Computed values

triclinic C9H9NO3 [P-1] was studied in r2SCAN+SOC, where its valence spin splitting equals 0.00 meV, its valence spin splitting coefficient α equals 0.00 eV Å, its conduction spin splitting equals 0.00 meV and its conduction spin splitting coefficient α equals 0.00 eV Å.
Within r2SCAN+SOC, RbYCuBr5 [C2/c] is found to have a valence spin splitting of 0.00 meV, a valence spin splitting coefficient α of 0.00 eV Å, a conduction spin splitting of 0.00 meV and a conduction spin splitting coefficient α of 0.00 eV Å.
triclinic C16H16O14U [P-1] was studied in r2SCAN+SOC, where its valence spin splitting equals 0.00 meV, its valence spin splitting coefficient α equals 0.00 eV Å, its conduction spin splitting equals 0.00 meV and its conduction spin splitting coefficient α equals 0.00 eV Å.
Within r2SCAN+SOC, trigonal Bi2Br9CsRb2 [P-3m1] is found to have a valence spin splitting of 0.00 meV, a valence spin splitting coefficient α of 0.00 eV Å, a conduction spin splitting of 0.00 meV and a conduction spin splitting coefficient α of 0.00 eV Å.
Within r2SCAN+SOC, orthorhombic AgBaLaSeTe2 [Cmcm] is found to have a valence spin splitting of 0.00 meV, a valence spin splitting coefficient α of 0.00 eV Å, a conduction spin splitting of 0.00 meV and a conduction spin splitting coefficient α of 0.00 eV Å.
orthorhombic GaInS5Sn2 [Cmc21] was studied in r2SCAN+SOC, where its valence spin splitting equals 0.00 meV, its valence spin splitting coefficient α equals 0.06 eV Å and its conduction spin splitting equals 37 meV.
FrRbH2Cl4 [I422] was studied in r2SCAN+SOC, where its valence spin splitting equals 72 meV, its valence spin splitting coefficient α equals 0.34 eV Å and its conduction spin splitting equals 0.00 meV.
Within r2SCAN+SOC, trigonal At2Ge [P-3m1] is found to have a valence spin splitting of 0.00 meV, a valence spin splitting coefficient α of 0.00 eV Å, a conduction spin splitting of 0.00 meV and a conduction spin splitting coefficient α of 0.00 eV Å.
tetragonal Ag2MgO4 [I41/a] was studied in r2SCAN+SOC, where its valence spin splitting equals 0.00 meV, its valence spin splitting coefficient α equals 0.00 eV Å, its conduction spin splitting equals 0.00 meV and its conduction spin splitting coefficient α equals 0.00 eV Å.
LaPtI [P-3m1] was studied in r2SCAN+SOC, where its valence spin splitting equals 0.00 meV, its valence spin splitting coefficient α equals 0.00 eV Å, its conduction spin splitting equals 0.00 meV and its conduction spin splitting coefficient α equals 0.00 eV Å.
Within r2SCAN+SOC, BiCd3GaO6 [R3m] is found to have a valence spin splitting of 0.00 meV, a conduction spin splitting of 0.00 meV and a conduction spin splitting coefficient α of 0.07 eV Å.
Within r2SCAN+SOC, monoclinic AgAuBr2 [C2/m] is found to have a valence spin splitting of 0.00 meV, a valence spin splitting coefficient α of 0.00 eV Å, a conduction spin splitting of 0.00 meV and a conduction spin splitting coefficient α of 0.00 eV Å.
Within r2SCAN+SOC, monoclinic Cl6TaTl [C2/c] is found to have a valence spin splitting of 0.00 meV, a valence spin splitting coefficient α of 0.00 eV Å, a conduction spin splitting of 0.00 meV and a conduction spin splitting coefficient α of 0.00 eV Å.
Within r2SCAN+SOC, trigonal Bi2Ca2Se5 [P-3m1] is found to have a valence spin splitting of 0.00 meV, a valence spin splitting coefficient α of 0.00 eV Å, a conduction spin splitting of 0.00 meV and a conduction spin splitting coefficient α of 0.00 eV Å.
Within r2SCAN+SOC, CsKAuP [P21/m] is found to have a valence spin splitting of 0.00 meV, a valence spin splitting coefficient α of 0.00 eV Å, a conduction spin splitting of 0.00 meV and a conduction spin splitting coefficient α of 0.00 eV Å.
monoclinic C10H14FN5O5 [P21] was studied in r2SCAN+SOC, where its valence spin splitting equals 0.00 meV and its conduction spin splitting equals 0.00 meV.
Within r2SCAN+SOC, orthorhombic CaCuLaSe3 [Pnma] is found to have a valence spin splitting of 0.00 meV, a valence spin splitting coefficient α of 0.00 eV Å, a conduction spin splitting of 0.00 meV and a conduction spin splitting coefficient α of 0.00 eV Å.
cubic Al5Bi3O12 [Ia-3d] was studied in r2SCAN+SOC, where its valence spin splitting equals 0.00 meV, its valence spin splitting coefficient α equals 0.00 eV Å, its conduction spin splitting equals 0.00 meV and its conduction spin splitting coefficient α equals 0.00 eV Å.
Ba3Sc2O5F2 [I4/mmm] was studied in r2SCAN+SOC, where its valence spin splitting equals 0.00 meV, its valence spin splitting coefficient α equals 0.00 eV Å, its conduction spin splitting equals 0.00 meV and its conduction spin splitting coefficient α equals 0.00 eV Å.
Within r2SCAN+SOC, MgZrSe2 [P63/mmc] is found to have a valence spin splitting of 0.00 meV, a valence spin splitting coefficient α of 0.00 eV Å, a conduction spin splitting of 0.00 meV and a conduction spin splitting coefficient α of 0.00 eV Å.
C18H20N4O4 [P1] was studied in r2SCAN+SOC, where its valence spin splitting equals 0.00 meV and its conduction spin splitting equals 0.00 meV.
orthorhombic BrLa2S5Sb [Pnma] was studied in r2SCAN+SOC, where its valence spin splitting equals 0.00 meV, its valence spin splitting coefficient α equals 0.00 eV Å, its conduction spin splitting equals 0.00 meV and its conduction spin splitting coefficient α equals 0.00 eV Å.
Within r2SCAN+SOC, orthorhombic S2Sr [Immm] is found to have a valence spin splitting of 0.00 meV, a valence spin splitting coefficient α of 0.00 eV Å, a conduction spin splitting of 0.00 meV and a conduction spin splitting coefficient α of 0.00 eV Å.
Within r2SCAN+SOC, orthorhombic BaCl2O8 [Fddd] is found to have a valence spin splitting of 0.00 meV, a valence spin splitting coefficient α of 0.00 eV Å, a conduction spin splitting of 0.00 meV and a conduction spin splitting coefficient α of 0.00 eV Å.